First-principles data

monoclinic CoMn₃P₄ in Pm by r2SCAN meta-GGA (remark: metallic, and in good metals electrons carry most of the heat) → Pugh's ductility index (B/G) 1.04, longitudinal elastic wave velocity (v_l) 6.87 km s⁻¹, transverse speed of sound 4.46 km s⁻¹, mean sound speed 4.89 km s⁻¹, Debye temperature T_D 635 K, κ_L,min 1.7 W m-1 K-1
Mn2As in Pm by r2SCAN meta-GGA (remark: metallic, and in good metals electrons carry most of the heat) → Pugh's ductility index (B/G) 1.81, longitudinal elastic wave velocity (v_l) 4.42 km s⁻¹, transverse speed of sound 2.49 km s⁻¹, mean sound speed 2.77 km s⁻¹, Debye temperature T_D 332 K, κ_L,min 0.85 W m-1 K-1
tetragonal Ir₂NbTi in P4/mmm by r2SCAN meta-GGA (remark: metallic, and in good metals electrons carry most of the heat) → Pugh's ductility index (B/G) 2.31, longitudinal elastic wave velocity (v_l) 5.38 km s⁻¹, transverse speed of sound 2.82 km s⁻¹, mean sound speed 3.15 km s⁻¹, Debye temperature T_D 377 K, κ_L,min 0.99 W m-1 K-1
tetragonal Pt₃LaGe in P4mm by r2SCAN meta-GGA (remark: metallic, and in good metals electrons carry most of the heat) → Pugh's ductility index (B/G) 2.59, longitudinal elastic wave velocity (v_l) 3.96 km s⁻¹, transverse speed of sound 2.00 km s⁻¹, mean sound speed 2.24 km s⁻¹, Debye temperature T_D 248 K, κ_L,min 0.61 W m-1 K-1